| Compound | Space group | Case | Functional | Remark | Result | observed |
|---|---|---|---|---|---|---|
| MnInScSe3 | #63 | (110) slab, 7.4 Å thick | HSE06 | not the ground state | maximum atom-resolved spin moment 4.323 μB | - |
| Ni2PdPt | #166 | - | PBEsol+DMFT | - | maximum PM-phase persistent d-shell moment 0.563 μB; largest unscreened (instantaneous) d-shell local moment 1.056 μB; quasiparticle mass renormalization 2.452 | - |
| Bi3Sc5O4S8 | #44 | - | rev-vdW-DF2 | - | alloy formation enthalpy from the P4/nmm parent compounds Bi2OS2 and Sc2OS2 68.13 meV/atom | - |
| Cr2FeTe4 | #12 | Bi-for-Te substitution (5-fold site), substitution level 1/16 | PBEsol+DMFT | - | maximum PM-phase persistent d-shell moment 3.309 μB; largest unscreened (instantaneous) d-shell local moment 3.547 μB | - |
| Ta2ScLaO8 | #3 | - | RPA@r²SCAN | - | alloy formation enthalpy from the P2/c parent compounds LaTaO4 and ScTaO4 57.8 meV/atom | - |
| Nb3Au2 | I4/mmm | (110) surface, 7.2 Å film | r²SCAN+SOC | - | vacuum work function 4.64 eV | - |
| Ga4Sc2La | #71 | - | PBEsol | - | compression modulus 77 GPa | - |
| Zn2Al2Au2Sc3 | #8 | - | MACE-MPA-0 (machine-learned potential) | - | mean atomic volume 18.3 Å³/atom | - |
| SnO | Pca21 | sheet, 1 layer | HSE06 | - | ionisation energy 5.91 eV | SnO (P4/nmm): ionisation energy = 4.65 eV (film, p-type, measured in air, photoelectron spectroscopy in air) |
| SrCu | Pnma | La substituting for Sr (7-fold site), 1 in 16 | r²SCAN | - | length of lattice vector a 16.43 Å; b 4.397 Å; unit-cell edge length c 6.202 Å; mean dopant-site bond length (CN = 7) 3.187 Å; ΔV/V (per-atom volumes) -0.939 % | - |
| Al4Cr3 | #139 | - | r²SCAN | - | DOS within ~0.2 eV of E_F 0.353 states/eV per atom; spin polarization ratio near the Fermi energy -20.67 %; maximum atom-resolved spin moment 2.204 μB | - |
| ZrAgScSe4 | #74 | Al-for-Sc substitution, substitution level 1/4 | mTASK | - | calculated largest energy gap near the Fermi level 1.059 eV; calculated highest occupied to lowest unoccupied eigenvalue gap 1.059 eV | - |
| Ti2HfC | #65 | (100) slab, 9.2 Å thick | PBEsol | - | DOS within ~0.2 eV of E_F 1.083 states/eV per atom | - |
| CuTiGe | P63mc | (11-20) surface, 6.1 Å film | HSE06 | - | DOS within ~0.2 eV of E_F 0.494 states/eV per atom | - |
| Al2AsBi | #122 | (110) slab, 4.3 Å thick | PBEsol | - | ionisation energy 5.10 eV | - |
| BaAg5Zn2 | Immm | - | mBEEF | - | DOS within ~0.2 eV of E_F 0.404 states/eV per atom | - |